HSE06 on r²SCAN geometries run on Si (Fd3̄m), arsenic interstitial at the Lomer edge dislocation, Burgers vector 1/2⟨110⟩, line along ⟨110⟩, glide plane (001), core structure: 5/7 ring, one defect per 15.4 Å of line (remark: the same calculation in r2SCAN missed its lab check; the crystal between the cell's cores is strongly sheared) finished: binding energy to the dislocation (positive = attractive) at a Fermi level 0.23 eV above the VBM = 2.60 eV, binding energy to the dislocation (positive = attractive) at a Fermi level 0.93 eV above the VBM = 3.33 eV
r²SCAN run on BaTiO3 (P4mm), tetragonal perovskite structure, in tension along [101], other stresses relaxed (remark: in r2SCAN the structure is unstable, or nearly so, even before it's strained) finished: σ_true (tension, ε = 1%) = 0.70 GPa, σ_true (tension, ε = 1.38%) = 1.30 GPa, σ_true (tension, ε = 1.75%) = 1.79 GPa, σ_true (tension, ε = 2.5%) = 2.75 GPa, σ_true (tension, ε = 5%) = 5.33 GPa, σ_true (tension, ε = 7.5%) = 6.98 GPa